orthorhombic Na2RbP [Pmmn, orthorhombic]
functional: r2SCAN+rVV10
magnetic moment: 0.0 μ_B/atom

NdPdI [P-3m1]
functional: Boltzmann equation in r2SCAN+rVV10
r2SCAN BTE coherent share of κ_lat at room temperature: 8.00 %
lattice thermal conductivity anisotropy κ_max/κ_min at room temperature (dispersion-corrected r2SCAN): 3.08
κ_lat along the lowest-conductivity axis (T = 300 K, BTE, r²SCAN): 0.54 W/(m K)
mean phonon Γ/ω (r2SCAN+vdW, 300 K): 3.2 %
mean κ_lat at room temperature obtained by solving the phonon Boltzmann equation with r2SCAN force constants: 1.30 W/(m K)

rhombohedral Mg2Ag3SbO6(11-23) surface [R-3c, rhombohedral]
functional: r2SCAN
remark: may be polar
E_surf: 1.3 J/m^2

orthorhombic MnSmSi2(150) surface [Cmcm, orthorhombic]
functional: r2SCAN
E_surf: 1.2 J/m^2

monoclinic W4Sr7O19 [C2/m, monoclinic]
functional: the Bethe-Salpeter equation for an X-ray absorption spectrum (on r2SCAN's bands)
remark: at one of O's 7 sites
O K-edge XANES first-peak cross section (BSE): 1.59 Mb

orthorhombic SnCoDy [Pnma, orthorhombic], gap: HSE06, wavelength: 193, period: 100, width: 30, height: 150
functional: PBEsol, with independent particles
film refractive index at 193 nm: 1.53
film k at 193 nm: 2.16

tetragonal Sn4RhNi [I422, tetragonal]
functional: r2SCAN
rms Fermi velocity: 7.02 10⁵ m/s

monoclinic MoLu2O6 [C2/c, monoclinic]
functional: r2SCANh
high-frequency relative permittivity: 4.29
lowest zone-center optical phonon frequency: 72 cm⁻¹
highest optical phonon frequency for q → 0 including the nonanalytic term: 902 cm⁻¹

tetragonal SnAl2Te [I-42d, tetragonal]
functional: HSE06
calculated minimum direct band gap: 1.72 eV

orthorhombic ordered Mg0.5Hg0.5Se [Pmn21, orthorhombic]
functional: Boltzmann equation in r2SCAN
r2SCAN BTE coherent share of κ_lat at room temperature: 11.72 %
r2SCAN Boltzmann-transport lattice thermal conductivity anisotropy (highest/lowest direction) at room temperature: 2.35
κ_lat along the lowest-conductivity axis (T = 300 K, BTE, r²SCAN): 0.50 W/(m K)
average frequency-normalised phonon linewidth at room temperature (Boltzmann transport, r2SCAN): 5.16 %
lattice thermal conductivity (κ_xx + κ_yy + κ_zz)/3 at room temperature in r2SCAN: 0.826 W/(m K)

magnesium aluminium oxide spinel
functional: r2SCAN+rVV10
magnetic moment: 0.0 μ_B/atom

rhombohedral Zr8C4N [R-3m, rhombohedral]
functional: r2SCAN
D_calc: 6.39 g/cm³
decomposition energy (negative if stable): 24 meV atom⁻¹
cohesive energy E_c: 7.21 eV atom⁻¹
DOS at E_F: 0.28 per eV per atom

triclinic ScGe3Te6 [P-1, triclinic], temperature: 600, bands: hse06, carriers: holes, doping: 19
functional: strained cells' levels (r2SCAN, without spin-orbit coupling)
deformation potential E_def of the valence band: 1.2 eV

rhombohedral TlGe3SbTe5(0001) surface [R3m, rhombohedral]
functional: r2SCAN+rVV10
remark: may be polar
E_surf: 0.4 J/m^2

monoclinic BaMnAs2O8 [C2/m, monoclinic]
functional: Boltzmann equation in r2SCAN+U
remark: without scattering by spins
κ_lat anisotropy ratio (max/min) at room temperature from BTE calculations using r2SCAN with a Hubbard U correction: 2.41
κ_lat along the lowest-conductivity axis (T = 300 K, BTE, r²SCAN+U): 1.44 W/(m K)
average lattice thermal conductivity at room temperature (r2SCAN+U): 2.36 W/(m K)

rhombohedral AlFe3Er2 [R-3m, rhombohedral]
functional: r2SCAN
average volume per atom: 17 Å^3/atom